Computed values

compound & symmetry & case & method & remark & result & observed \\
\hline
wurtzite boron arsenide & - & neutral missing B atom (VB), 36-atom supercell, B-rich conditions & DFT (LDA) & doubtful: it includes the strain energy of another functional's geometry & formation energy 2.26 eV & - \\
SrHfO$_2$F$_2$ & R3m & - & HSE06@PBE & - & calculated band gap 6.48 eV & - \\
Y$_2$Sc$_3$InN$_6$ & C2/m & neutral In antisite on the Y site (InY), supercell size: 24 atoms, reference: pure elements & DFT-PBEsol & - & formation energy 4.05 eV & - \\
ferric oxide & R-3c & - & DFT-PBEsol & - & density of states within about 0.2 eV of the Fermi level 0.777 states/eV per atom; spin polarisation near the Fermi level -99.05 %; largest spin moment on one atom 0.854 μB & Fe2O3 (α, R-3c): ordered moment 4.9 μB (for Fe) \\
Ga$_4$Al$_4$P$_3$N$_5$ & I-42m & - & PW91 & doubtful: it includes the strain energy of another functional's geometry & energy of mixing from GaAlP2 and GaAlN2 in the P-4m2 structure 207.9 meV/atom & - \\
Hf$_2$TiS$_6$ & C2/m & ultrathin sheet, 2 layers thick & DFT-PBE & - & ionization energy 6.33 eV & - \\
Sb$_2$Se$_2$Te & - & ultrathin sheet & DFT-HSE06 & - & electron affinity 4.77 eV & - \\
Al$_2$AsSb(11-20) slab & R3m & film thickness 8.5 Å & DFT-PBE & - & surface energy 0.55 J/m2 & - \\